U2N2Te in I4/mmm, No. 139, substitutional oxygen on the nitrogen site (O(N)), on 1 of 10 sublattice sites by MACE-MPA-0 (machine-learned potential) → substitution energy E$_{sub}$ -2.4 eV
AgInZr$_2$ in P4/mmm, Pd replacing Ag (PdAg), 1 of 8 replaced by PET-OMAD-S (machine-learned potential) → substitution energy E$_{sub}$ -1.1 eV
B2 NiAl in Pm-3m, Ag substituting for Al, 1 in 16 by DFT (r2SCAN) → substitution energy E$_{sub}$ 2.0 eV
Al$_2$Cu$_2$Ni in R3m, In replacing Al (InAl) (next to 6 Al and 6 Cu), 1 of 14 replaced by r²SCAN-L (remark: doubtful: it includes the strain energy of another functional's geometry) → substitution energy E$_{sub}$ 1.3 eV
SiC in P3m1, Br substituting for C (site 5 of 5), 1 in 20 by DFT (r2SCAN) → substitution energy E$_{sub}$ 6.2 eV
Pt$_3$S$_2$Se$_6$V, P replacing S (P$_{S}$) (next to 3 Pt) in a sheet, 1 of 6 replaced by SevenNet-l3i5 (machine-learned potential) → substitution energy E$_{sub}$ -0.1 eV
CuMnO$_4$V in Cmcm, Sn replacing vanadium (Sn$_{V}$), 1 of 4 replaced by DFT-PBEsol (remark: not the ground state) → substitution energy E$_{sub}$ 3.9 eV
CaF2-type Al$_2$Pt, vanadium replacing Pt, 1 of 8 replaced by TM → substitution energy E$_{sub}$ 4.4 eV
LiNbO2 in P63/mmc, Al substituting for Nb, 1 in 8 by hybrid DFT (HSE06) (remark: doubtful: it includes the strain energy of another functional's geometry) → substitution energy E$_{sub}$ 2.6 eV
K2BC3N3 in Fdd2, P substituting for N (5-fold site), 1 in 12 by DFT (r2SCAN) → substitution energy E$_{sub}$ 2.0 eV
Be$_2$Hf in P6/mmm, Ti replacing Hf (TiHf), 1 of 12 replaced by r²SCAN+SOC (remark: doubtful: it includes the strain energy of another functional's geometry) → substitution energy E$_{sub}$ 0.3 eV
Ag$_2$Si$_2$Y in I4/mmm, Sr replacing Y (SrY), 1 of 5 replaced by r²SCAN+rVV10 → substitution energy E$_{sub}$ 0.6 eV
ordered HgS$_{0.5}$Te$_{0.5}$ in P$\bar{4}$m2, Sb replacing Te (SbTe), 1 of 8 replaced by BLYP (remark: doubtful: it includes the strain energy of another functional's geometry) → substitution energy E$_{sub}$ 0.8 eV
Cu$_3$GaSc$_2$ in R$\bar{3}$m, Si replacing Ga (SiGa), 1 of 4 replaced by MACE-MPA-0 (machine-learned potential) → substitution energy E$_{sub}$ -0.4 eV
pyrite-type O$_2$Pb in Pa$\bar{3}$, Nb replacing Pb (NbPb), 1 of 16 replaced by PET-OMat-S (machine-learned potential) → substitution energy E$_{sub}$ -6.1 eV
Fe$_3$Mn$_2$Ni$_8$Pt$_3$ in Pm, Mo replacing Mn (MoMn) (next to 1 Fe, 1 Mn, 8 Ni and 2 Pt), 1 of 4 replaced by DFT-PBEsol → substitution energy E$_{sub}$ 0.0 eV